Calculated properties

We ran TM on MgMoBr<sub>6</sub> (R-3) and found that its electronic density of states near the Fermi level (within about 0.2 eV) is 0.416 states/eV per atom, its electron spin polarization in an energy window around E<sub>F</sub> is 100 % and its maximum spin magnetic moment on a single atom is 1.753 μB.

We ran HSE on Zr<sub>3</sub>C<sub>2</sub> (P-3m1) ((11-20)-plane biaxial strain: -1.5%) and found that its electronic density of states near the Fermi level (within about 0.2 eV) is 0.419 states/eV per atom, its energy difference ΔE with respect to the unstrained lattice is 7.203 meV atom⁻¹ and its mean in-plane stress (negative in compression) is -5.017 GPa.

We ran r²SCAN+SOC on ScZrPd<sub>4</sub>Ga<sub>2</sub> (P-6m2) and found that its electronic density of states near the Fermi level (within about 0.2 eV) is 0.604 states/eV per atom.

When Ta<sub>3</sub>ZrN<sub>4</sub> (P-6m2) is calculated with rev-vdW-DF2, the electronic density of states near the Fermi level (within about 0.2 eV) is 0.284 states/eV per atom.